Simulation summary

[GGA-PBEsol] Y2Sc3N5 [C2/m], +1.6% uniaxial strain along [100], other dimensions held: mean nearest-neighbour distance = 2.272 angstrom, minimum first-shell distance around N = 2.254 angstrom, distance from N to its farthest first-shell neighbor = 2.414 angstrom
[GGA-PBE] HfZrVN3 [P3m1], on the lattice of HfZrNbN3: mean nearest-neighbour distance = 2.220 angstrom, mean distance d_avg of the 6 nearest atoms from the V site = 2.197 angstrom
[GGA-PBE] VSe [P63/mmc] (remark: not the ground state; doubtful): mean nearest-neighbour distance = 2.610 angstrom, c = 5.815 angstrom, mean distance d_avg of the 8 nearest atoms from the V site = 2.685 angstrom [measured: a = 3.66, c = 5.95 Å (NiAs type, 298 K)]
[r2SCAN meta-GGA] AlNbO4 [Pbcn], +2.4% biaxial strain in the (001) plane, other dimensions held: mean nearest-neighbour distance = 1.905 angstrom, minimum first-shell distance around Nb = 1.929 angstrom, distance from Nb to its farthest first-shell neighbor = 2.146 angstrom